| Crystal | Case | Theory | Remark | Result |
|---|---|---|---|---|
| an interstitial O2 molecule in amorphous In-Ga-Zn oxide (In:Ga:Zn = 1:1:4) | at a site beside a void where it rests at charge 0 as a triplet O2 molecule, with O bonded to no metal, and O bonded to no metal | DD-PBE0 | a learned potential made the glass; not checked against measurements, and a related check on crystals missed; one site in one model | effective correlation energy U 0.53 eV |
| N on O's site in amorphous Ga-Zn oxide (Ga:Zn = 1:1) | at an O site originally bonded to Ga at 1.80 Å, Ga at 1.83 Å, Zn at 1.95 Å | HISS | a learned potential made the glass; not checked against measurements, and a related check on crystals missed; a single hole may be bound too weakly; one site in one model | effective correlation energy U 0.90 eV |
| an N vacancy near the interface of Si3N4 on Si(001) | 2.4 Å into the amorphous Si3N4 from interface 1, at a site bonded to 3 Si | HISS | one site in one model; includes a wider rearrangement of the stack; not converged with the cell's size; the same calculation in HSE06 missed its lab check | Hubbard U of the defect level, U_eff, with q = 0 as the middle charge state -1.29 eV |
| N occupying the oxygen site in amorphous 2:3:1 In-Ga-Zn oxide | at an O site originally bonded to Ga at 1.94 Å, Ga at 2.06 Å, In at 2.23 Å, In at 2.37 Å | HSE06 (relaxed in HSE06) | a learned potential made the glass; not checked against measurements, and a related check on crystals missed; one site in one model | effective correlation energy U -1.08 eV |
| N occupying the oxygen site in amorphous 2:1:3 In-Ga-Zn oxide | at an O site originally bonded to In at 2.05 Å, Zn at 2.16 Å, In at 2.28 Å, In at 2.29 Å | HSE06 | a learned potential made the glass; not checked against measurements, and a related check on crystals missed; a single hole may be bound too weakly; one site in one model | effective correlation energy U -0.31 eV |
| N occupying the oxygen site in amorphous 1:3:2 In-Ga-Zn oxide | mean over sites | HISS | a learned potential made the glass; not checked against measurements, and a related check on crystals missed; a single hole may be bound too weakly | effective correlation energy U 0.34 eV |
| N on O's site in amorphous In-Ga-Zn oxide (In:Ga:Zn = 3:2:1) | at an O site originally bonded to Ga at 1.86 Å, Ga at 1.95 Å, In at 2.15 Å | HSE06 | a learned potential made the glass; not checked against measurements, and a related check on crystals missed; a single hole may be bound too weakly; one site in one model | effective correlation energy U 0.20 eV |
| O vacancy in the vicinity of the a-InGaZnO$_{4}$/a-HfO$_{2}$ interface | 0.7 Å into the amorphous InGaZnO4 from interface 1, at a site bonded to 1 Hf + 1 In + 1 Zn | TASK | one site in one model; a nearby site is lower; a lower state of another sort isn't counted; a lower structure may be missing; the same calculation in HSE06 missed its lab check | Hubbard U of the defect level, U_eff, with q = +1 as the middle charge state -0.26 eV |
| O interstitial in amorphous In-Ga-Zn-O (In:Ga:Zn = 1:3:6) | at a site where it rests at charge 0 as a peroxide ion, with O bonded to Zn at 1.97 Å, In at 2.19 Å, and O bonded to Ga at 1.86 Å, Zn at 2.13 Å, Zn at 2.23 Å | HSE06 | a learned potential made the glass; not checked against measurements, and a related check on crystals missed; a single hole may be bound too weakly; one site in one model; a lower form of another sort isn't counted | effective correlation energy U -1.01 eV |
| O interstitial in an amorphous Ga-Zn mixed oxide (Ga:Zn = 5:1 by moles of metal) | at a site where it rests at charge 0 as a peroxide ion, with O bonded to Zn at 2.05 Å, Ga at 2.11 Å, Ga at 2.34 Å, and O bonded to Ga at 1.83 Å | HSE06 (relaxed in HSE06) | a learned potential made the glass; not checked against measurements, and a related check on crystals missed; one site in one model | effective correlation energy U -0.53 eV |
| interstitial O in amorphous Ga-Zn oxide (Ga:Zn = 1:5) | at a site where it rests at charge 0 as a peroxide ion, with O bonded to Zn at 2.01 Å, Zn at 2.05 Å, Zn at 2.08 Å, and O bonded to Zn at 2.00 Å, Zn at 2.14 Å | DD-PBE0 | a learned potential made the glass; not checked against measurements, and a related check on crystals missed; a single hole may be bound too weakly; one site in one model; includes a lasting rearrangement of the glass; a lower form of another sort isn't counted | effective correlation energy U -1.39 eV |
| peroxide defect formed by hole self-trapping (charge state +2) in amorphous In-Ga-Zn-O (In:Ga:Zn = 1:1:2) | on atoms within a few Å of an O site at the top of the valence band, originally bonded to Zn at 1.83 Å, Zn at 1.91 Å, Zn at 1.92 Å | HSE06 (relaxed in HSE06) | a learned potential made the glass; not checked against measurements, and a related check on crystals missed; one site in one model | effective correlation energy U 0.21 eV |
| nitrogen incorporated in place of oxygen in an amorphous In-Zn-O network (In-to-Zn ratio of 1 to 3) | at an O site originally bonded to Zn at 1.92 Å, Zn at 1.96 Å, Zn at 1.99 Å, Zn at 2.02 Å | r²SCAN | a learned potential made the glass; not checked against measurements, and a related check on crystals missed; a single hole may be bound too weakly; one site in one model; in a larger cell the conduction band may take its electrons | effective correlation energy U 0.15 eV |
| an O vacancy near the interface of SiO2 on the polar faces of 4H-SiC | 2.6 Å into the amorphous SiO2 from interface 1, the Si face, (0001), of 4H-SiC against SiO2, at a site bonded to 2 Si | r²SCAN | one site in one model; the carrier is trapped on other atoms nearby; not converged with the cell's size; the same calculation in HSE06 missed its lab check | Hubbard U of the defect level, U_eff, with q = +1 as the middle charge state -0.74 eV |
| interstitial O in a-InGaZnO$_{4}$ at a reduced density of 5.53 g/cm³ | at a site where it rests at charge 0 as a peroxide ion, with O bonded to Zn at 1.96 Å, In at 2.13 Å, and O bonded to In at 2.18 Å, In at 2.24 Å, In at 2.33 Å | HSE06 | a learned potential made the glass; not checked against measurements, and a related check on crystals missed; a single hole may be bound too weakly; one site in one model; includes a lasting rearrangement of the glass | effective correlation energy U -1.48 eV |
| N on O's site in amorphous In-Ga oxide (In:Ga = 1:1) | at an O site originally bonded to Ga at 1.83 Å, In at 2.11 Å, In at 2.16 Å | HSE06 | a learned potential made the glass; not checked against measurements, and a related check on crystals missed; a single hole may be bound too weakly; one site in one model | effective correlation energy U 0.11 eV |
| O vacancy in the near-interface region of SiO$_{2}$ on strained Si$_{0.75}$Ge$_{0.25}$(110) (matched to Si) | 4.7 Å into the amorphous SiO2 from interface 2, at a site bonded to 2 Si | HSE06 | one site in one model; this method missed its lab check | Hubbard U of the defect level, U_eff, with q = +1 as the middle charge state -3.16 eV |
| molecule of O$_{2}$ occupying an interstice in an amorphous oxide of In and Zn in the atomic ratio 1:2 | at a site beside a void where it rests at charge 0 as a triplet O2 molecule, with O bonded to In at 2.62 Å, and O bonded to no metal | HISS | a learned potential made the glass; not checked against measurements, and a related check on crystals missed; one site in one model | effective correlation energy U 0.40 eV |
| O vacancy in the vicinity of the a-InGa$_{3}$Zn$_{2}$O$_{8}$/a-HfO$_{2}$ interface | 5.5 Å into the amorphous HfO2 from interface 2, at a site bonded to 4 Hf | HISS | one site in one model; a nearby site is lower; a lower state of another sort isn't counted; a lower structure may be missing; the same calculation in HSE06 missed its lab check | Hubbard U of the defect level, U_eff, with q = +1 as the middle charge state 0.79 eV |
| O interstitial in an amorphous In-Ga mixed oxide (In:Ga = 2:1 by moles of metal) | mean over sites | HSE06 (relaxed in HSE06) | a learned potential made the glass; not checked against measurements, and a related check on crystals missed | effective correlation energy U -0.98 eV |
| N on O's site in amorphous In-Ga-Zn oxide (In:Ga:Zn = 10:1:1) | at an O site originally bonded to Ga at 1.87 Å, In at 2.19 Å, In at 2.31 Å | HISS | a learned potential made the glass; not checked against measurements, and a related check on crystals missed; a single hole may be bound too weakly; one site in one model | effective correlation energy U 0.93 eV |
| N occupying the oxygen site in amorphous 4:2:3 In-Ga-Zn oxide | at an O site originally bonded to Zn at 1.90 Å, In at 2.05 Å, In at 2.19 Å | HISS | a learned potential made the glass; not checked against measurements, and a related check on crystals missed; a single hole may be bound too weakly; one site in one model; may include the glass's own relaxation | effective correlation energy U 0.14 eV |
| O vacancy in the vicinity of the a-SiO$_{2}$/a-Al$_{2}$O$_{3}$ interface | 5.4 Å into the amorphous Al2O3 from interface 2, at a site bonded to 2 Al | r²SCAN | one site in one model; a nearby site is lower; a lower state of another sort isn't counted; includes a wider rearrangement of the stack; not converged with the cell's size; a lower structure may be missing; the same calculation in HSE06 missed its lab check | Hubbard U of the defect level, U_eff, with q = +1 as the middle charge state -1.32 eV |
| N occupying the oxygen site in amorphous 2:1:2 In-Ga-Zn oxide | at an O site originally bonded to Zn at 1.88 Å, Ga at 2.07 Å, In at 2.16 Å, In at 2.34 Å | HSE06 (relaxed in HSE06) | a learned potential made the glass; not checked against measurements, and a related check on crystals missed; one site in one model | effective correlation energy U -0.15 eV |
| O interstitial in an amorphous In-Ga mixed oxide (In:Ga = 1:2 by moles of metal) | at a site where it rests at charge 0 as a peroxide ion, with O bonded to Ga at 2.01 Å, Ga at 2.10 Å, In at 2.45 Å, and O bonded to Ga at 1.94 Å, In at 2.33 Å | HISS | a learned potential made the glass; not checked against measurements, and a related check on crystals missed; a single hole may be bound too weakly; one site in one model | effective correlation energy U -1.14 eV |
| oxygen vacancy close to the interface between amorphous SiO$_{2}$ and (-201) β-Ga$_{2}$O$_{3}$ | 1.4 Å into the amorphous SiO2 from interface 1, at a site bonded to 2 Si | TASK | one site in one model; not converged with the cell's size; the same calculation in HSE06 missed its lab check | Hubbard U of the defect level, U_eff, with q = +1 as the middle charge state -0.74 eV |
| O vacancy in the vicinity of the a-In$_{2}$O$_{3}$/a-HfO$_{2}$ interface | 6.5 Å into the amorphous In2O3 from interface 1, at a site bonded to 4 In | HISS | one site in one model; a charge may be bound only by the small cell; a lower structure may be missing; the same calculation in HSE06 missed its lab check | Hubbard U of the defect level, U_eff, with q = +1 as the middle charge state -0.20 eV |
| interstitial H near the SiO$_{2}$/Si$_{0.5}$Ge$_{0.5}$(001) interface, with the Si$_{0.5}$Ge$_{0.5}$ strained to Si | 5.6 Å into the amorphous SiO2 from interface 1, bonded to 1 O at charge +1, bonded to 1 Si at charge -1 | r²SCAN | one site in one model; its depth differs with its charge; the same calculation in HSE06 missed its lab check | Hubbard U of the defect level, U_eff, with q = 0 as the middle charge state -1.17 eV |
| O vacancy in the vicinity of the a-SiO$_{2}$/a-HfO$_{2}$ interface | 0.3 Å into the amorphous HfO2 from interface 1, at a site bonded to 1 Hf + 1 Si | r²SCAN | one site in one model; a lower structure may be missing; the same calculation in HSE06 missed its lab check | Hubbard U of the defect level, U_eff, with q = +1 as the middle charge state -1.45 eV |
| interstitial H atom near the interface of Al$_{2}$O$_{3}$ with GaN(0001) | 5.1 Å into the amorphous Al2O3 from interface 1, the Ga face, (0001), of GaN against Al2O3, bonded to 1 O at charge +1, bonded to 1 Al at charge -1 | HSE06 | one site in one model; includes a wider rearrangement of the stack; the H stays a proton, with its electrons on the stack's own atoms; this method missed its lab check | Hubbard U of the defect level, U_eff, with q = 0 as the middle charge state -3.80 eV |
| an N vacancy near the interface of Si3N4 on the polar faces of Al0.25Ga0.75N | 4.0 Å into the amorphous Si3N4 from interface 2, the N face, (000-1), of Al0.25Ga0.75N against Si3N4, at a site bonded to 3 Si | r²SCAN | one site in one model; the defect moves or rebonds away from this site; the same calculation in HSE06 missed its lab check | Hubbard U of the defect level, U_eff, with q = 0 as the middle charge state -1.08 eV |
| N occupying the oxygen site in amorphous 5:1:6 In-Ga-Zn oxide | at an O site originally bonded to In at 2.03 Å, Zn at 2.05 Å, In at 2.09 Å, Zn at 2.44 Å | r²SCAN | a learned potential made the glass; not checked against measurements, and a related check on crystals missed; a single hole may be bound too weakly; one site in one model | effective correlation energy U -0.06 eV |